First-principles data

1. Al12As9Sb2P (#6): PBE+D3 (remark: doubtful: it includes the strain energy of another functional's geometry) mixing enthalpy with respect to Pmm2 Al4As3Sb and Pmm2 Al4As3P 4.237 meV per atom
2. Al12As9SbP2 (Pm): PBE+D3 (remark: doubtful: it includes the strain energy of another functional's geometry) mixing enthalpy with respect to Pmm2 Al4As3Sb and Pmm2 Al4As3P 4.065 meV per atom